Calculated properties

Task: estimate the r²SCAN+rVV10 result for ordered CdTe0.25Se0.25S0.5 (No. 121).
Answer: rms displacement along one axis at 298 K (Cd) 0.144 Å, rms displacement along one axis at 298 K (Te) 0.128 Å, rms displacement along one axis at 298 K (Se) 0.127 Å and rms displacement along one axis at 298 K (S) 0.124 Å

Q: What does DFT-r2SCAN give for La3SbO7 (Cmcm)?
A: The rms displacement along one axis at 298 K (La) is 0.077 Å, the rms displacement along one axis at 298 K (Sb) is 0.056 Å and the rms displacement along one axis at 298 K (O) is 0.099 Å.

Q: What does r²SCAN+U give for AlVO3 (No. 11)?
A: The rms displacement along one axis at 298 K (Al) is 0.062 Å, the rms displacement along one axis at 298 K (V) is 0.059 Å and the rms displacement along one axis at 298 K (O) is 0.070 Å.

Q: What does DFT-r2SCAN give for KSH (P21/m)?
A: The rms displacement along one axis at 298 K (K) is 0.177 Å, the rms displacement along one axis at 298 K (H) is 0.276 Å and the rms displacement along one axis at 298 K (S) is 0.173 Å.

Task: estimate the r²SCAN+rVV10 result for Zn3BeTe4 (I-42m).
Answer: rms displacement along one axis at 298 K (Zn) 0.115 Å, rms displacement along one axis at 298 K (Be) 0.111 Å and rms displacement along one axis at 298 K (Te) 0.097 Å

Task: estimate the r²SCAN+rVV10 result for CsSm2CuSe4 (No. 63).
Answer: rms displacement along one axis at 298 K (Cs) 0.116 Å, rms displacement along one axis at 298 K (Sm) 0.094 Å, rms displacement along one axis at 298 K (Cu) 0.124 Å and rms displacement along one axis at 298 K (Se) 0.098 Å

Task: estimate the DFT-r2SCAN result for zinc orthosilicate (No. 121).
Answer: rms displacement along one axis at 298 K (Zn) 0.088 Å, rms displacement along one axis at 298 K (Si) 0.075 Å and rms displacement along one axis at 298 K (O) 0.090 Å

Task: estimate the DFT-r2SCAN result for LiSr2Fe2N3 (C2/c).
Answer: rms displacement along one axis at 298 K (Li) 0.116 Å, rms displacement along one axis at 298 K (Sr) 0.084 Å, rms displacement along one axis at 298 K (Fe) 0.076 Å and rms displacement along one axis at 298 K (N) 0.090 Å

Q: What does DFT-r2SCAN give for TiPtSi (No. 62)?
A: The rms displacement along one axis at 298 K (Ti) is 0.066 Å, the rms displacement along one axis at 298 K (Pt) is 0.060 Å and the rms displacement along one axis at 298 K (Si) is 0.064 Å.

Task: estimate the DFT-r2SCAN result for Bi2Ta3S6 (No. 193).
Answer: rms displacement along one axis at 298 K (Bi) 0.112 Å, rms displacement along one axis at 298 K (Ta) 0.068 Å and rms displacement along one axis at 298 K (S) 0.076 Å

Task: estimate the DFT-r2SCAN result for Ba6Ca2RuIr3O18 (No. 8).
Answer: rms displacement along one axis at 298 K (Ba) 0.103 Å, rms displacement along one axis at 298 K (Ca) 0.074 Å, rms displacement along one axis at 298 K (Ru) 0.070 Å, rms displacement along one axis at 298 K (Ir) 0.068 Å and rms displacement along one axis at 298 K (O) 0.108 Å

Q: What does DFT-r2SCAN give for BaHf(PO4)2 (P-3)?
A: The rms displacement along one axis at 298 K (Ba) is 0.112 Å, the rms displacement along one axis at 298 K (Hf) is 0.073 Å, the rms displacement along one axis at 298 K (P) is 0.076 Å and the rms displacement along one axis at 298 K (O) is 0.113 Å.

Task: estimate the r²SCAN+rVV10 result for KPrSiS4 (P21).
Answer: rms displacement along one axis at 298 K (K) 0.160 Å, rms displacement along one axis at 298 K (Pr) 0.109 Å, rms displacement along one axis at 298 K (Si) 0.104 Å and rms displacement along one axis at 298 K (S) 0.120 Å

Task: estimate the DFT-r2SCAN result for KCuZrS3 (No. 63).
Answer: rms displacement along one axis at 298 K (K) 0.146 Å, rms displacement along one axis at 298 K (Cu) 0.112 Å, rms displacement along one axis at 298 K (Zr) 0.093 Å and rms displacement along one axis at 298 K (S) 0.091 Å

Task: estimate the r²SCAN+rVV10 result for tantalum oxide trifluoride (No. 63).
Answer: rms displacement along one axis at 298 K (Ta) 0.071 Å, rms displacement along one axis at 298 K (O) 0.096 Å and rms displacement along one axis at 298 K (F) 0.121 Å

Q: What does DFT-r2SCAN give for Na3RuH7 (No. 136)?
A: The rms displacement along one axis at 298 K (Na) is 0.155 Å, the rms displacement along one axis at 298 K (Ru) is 0.097 Å and the rms displacement along one axis at 298 K (H) is 0.192 Å.

Q: What does r²SCAN+rVV10 give for Hg2OI (No. 15)?
A: The rms displacement along one axis at 298 K (Hg) is 0.153 Å, the rms displacement along one axis at 298 K (O) is 0.134 Å and the rms displacement along one axis at 298 K (I) is 0.165 Å.

Q: What does r²SCAN+U give for ScAlCr2O6 (No. 146)?
A: The rms displacement along one axis at 298 K (Sc) is 0.059 Å, the rms displacement along one axis at 298 K (Al) is 0.058 Å, the rms displacement along one axis at 298 K (Cr) is 0.052 Å and the rms displacement along one axis at 298 K (O) is 0.063 Å.

Task: estimate the r²SCAN+rVV10 result for CsFe2S3 (No. 63).
Answer: rms displacement along one axis at 298 K (Cs) 0.144 Å, rms displacement along one axis at 298 K (Fe) 0.115 Å and rms displacement along one axis at 298 K (S) 0.128 Å

Q: What does r²SCAN+rVV10 give for In4SnSe8 (No. 160)?
A: The rms displacement along one axis at 298 K (In) is 0.138 Å, the rms displacement along one axis at 298 K (Sn) is 0.133 Å and the rms displacement along one axis at 298 K (Se) is 0.126 Å.

Q: What does DFT-r2SCAN give for Ca2MgMnSe4 (P2/m)?
A: The rms displacement along one axis at 298 K (Ca) is 0.097 Å, the rms displacement along one axis at 298 K (Mg) is 0.111 Å, the rms displacement along one axis at 298 K (Mn) is 0.116 Å and the rms displacement along one axis at 298 K (Se) is 0.090 Å.

Task: estimate the r²SCAN+rVV10 result for Ba5SrTe6 (No. 12).
Answer: rms displacement along one axis at 298 K (Ba) 0.114 Å, rms displacement along one axis at 298 K (Sr) 0.118 Å and rms displacement along one axis at 298 K (Te) 0.115 Å

Q: What does DFT-r2SCAN give for Cu2HgGeTeS3 (No. 8)?
A: The rms displacement along one axis at 298 K (Cu) is 0.134 Å, the rms displacement along one axis at 298 K (Hg) is 0.153 Å, the rms displacement along one axis at 298 K (Ge) is 0.094 Å, the rms displacement along one axis at 298 K (Te) is 0.104 Å and the rms displacement along one axis at 298 K (S) is 0.104 Å.

Task: estimate the DFT-r2SCAN result for Mg2GaO2(BO3) (Pbam).
Answer: rms displacement along one axis at 298 K (Mg) 0.068 Å, rms displacement along one axis at 298 K (Ga) 0.061 Å, rms displacement along one axis at 298 K (B) 0.063 Å and rms displacement along one axis at 298 K (O) 0.067 Å

Q: What does DFT-r2SCAN give for Ca3Al2(SeO3)6 (No. 167)?
A: The rms displacement along one axis at 298 K (Ca) is 0.092 Å, the rms displacement along one axis at 298 K (Al) is 0.077 Å, the rms displacement along one axis at 298 K (Se) is 0.081 Å and the rms displacement along one axis at 298 K (O) is 0.096 Å.

Q: What does r²SCAN+U give for BaCaFeF7 (P2/c)?
A: The rms displacement along one axis at 298 K (Ba) is 0.105 Å, the rms displacement along one axis at 298 K (Ca) is 0.089 Å, the rms displacement along one axis at 298 K (Fe) is 0.086 Å and the rms displacement along one axis at 298 K (F) is 0.126 Å.

Task: estimate the DFT-r2SCAN result for KOH·H2O (No. 14).
Answer: rms displacement along one axis at 298 K (K) 0.150 Å, rms displacement along one axis at 298 K (O) 0.158 Å and rms displacement along one axis at 298 K (H) 0.181 Å

Q: What does DFT-r2SCAN give for Ta5Ni4P4 (I4/m)?
A: The rms displacement along one axis at 298 K (Ta) is 0.054 Å, the rms displacement along one axis at 298 K (Ni) is 0.066 Å and the rms displacement along one axis at 298 K (P) is 0.058 Å.

Q: What does DFT-r2SCAN give for Er2SiO4Se (No. 57)?
A: The rms displacement along one axis at 298 K (Er) is 0.072 Å, the rms displacement along one axis at 298 K (Si) is 0.059 Å, the rms displacement along one axis at 298 K (O) is 0.074 Å and the rms displacement along one axis at 298 K (Se) is 0.083 Å.

Q: What does r²SCAN+rVV10 give for ordered Mg0.5Zn0.5Te (No. 160)?
A: The rms displacement along one axis at 298 K (Mg) is 0.137 Å, the rms displacement along one axis at 298 K (Zn) is 0.133 Å and the rms displacement along one axis at 298 K (Te) is 0.120 Å.

Q: What does r²SCAN+U give for MgV4O10 (No. 2)?
A: The rms displacement along one axis at 298 K (Mg) is 0.082 Å, the rms displacement along one axis at 298 K (V) is 0.068 Å and the rms displacement along one axis at 298 K (O) is 0.088 Å.

Task: estimate the DFT-r2SCAN result for Nd2O2S (P-3m1).
Answer: rms displacement along one axis at 298 K (Nd) 0.065 Å, rms displacement along one axis at 298 K (O) 0.078 Å and rms displacement along one axis at 298 K (S) 0.078 Å